DFT results

According to DFT (PBEsol), a thin film exposing the (0001) face of germanium nitride (around 8 Å in thickness) has an ionization potential of 6.0 eV.
At the hybrid DFT (HSE06) level, the (100) surface of CuAl2AsSe2 in I-4m2 (3.9 Å film) shows an ionization potential of 5.4 eV.